Simulation summary

adsorbate-free Ag(111) surface, ordered monolayer of the thiol C6H6S (R-SH → RS* + ½ H2, R = phenyl), 3.47 molecules/nm², 1 per cell by optB88-vdW on rev-vdW-DF2 geometries (remark: not checked against measurements; noisy by about 0.05 eV) → bare-substrate work function 4.82 eV
a-InGaZnO (In:Ga:Zn = 2:1:3), O atom (bonded to 2 In, 1 Ga and 1 Zn; 3.63 Å from the defect) at an O vacancy holding one H (charge -1; as H on metal; the missing O was bonded to 2 In and 2 Zn; nearest metals Zn at 1.9 Å, In at 1.9 Å, Zn at 2.3 Å, In at 2.6 Å and Zn at 3.7 Å) by LAK on r²SCAN geometries (remark: such values missed their lab check; a learned potential made the glass; it may ionize in a larger cell; metals trap two of the electrons, and in HSE06 such forms are almost never as stable as charge +1; the sign means little, as η is near 1) → ¹⁷O quadrupole coupling constant (C_Q) -1.81 MHz